Crystal & Symmetry & Theory & B$_0$ [GPa] \\
\hline
KBaFeWO$_5$F & C2, #5 & r2SCAN+U & 113 \\
LiBrO$_3$ & Pnma, #62 & r²SCAN & 41 \\
CuSbSe & Pnma & r2SCAN+rVV10 & 61 \\
Ir$_3$Bi$_2$S$_2$ & R$\bar{3}$m, #166 & r²SCAN & 114 \\
NiCr2O7 & P-1 & r2SCAN+U & 13 \\
LiGaAs & P-3m1 & r²SCAN & 52 \\
LaCoBN & P4/nmm, #129 & r²SCAN & 172 \\
RbMnN2 & Fd-3m & r²SCAN & 128 \\
SrPtIr2O6 & Cmmm & r²SCAN & 217 \\
FeRhO$_3$ & C2/m, #12 & r2SCAN+U & 167 \\
Sc$_2$MoTc$_3$ & P6$_3$/mmc, #194 & r²SCAN & 192 \\
KMo$_3$Te$_3$ & P6$_3$/m, #176 & r2SCAN+rVV10 & 36 \\